compound  symmetry  system  functional  remark  result
Ag1 Hf1 Mg1 Zr1  -  thin film exposing the (110) face, thickness ≈ 9 Å, Au substituted for the outermost Ag  HSE  -  vacuum work function 3.75 eV
B1 Hf4 In2 N1  P-3m1, trigonal  -  rev-vdW-DF2  -  electronic density of states near the Fermi level (within about 0.4 eV) 0.376 states/eV per atom
CsRbNa2Se2  P4mm  -  LC-ωPBE  -  computed E$_g$ 7.53 eV
Mg3RhAg2  -  (101) film, about 9 Å thick (on the ordered crystal's own axes)  MGGAC  doubtful  electronic density of states near the Fermi level (within about 0.2 eV) 0.331 states/eV per atom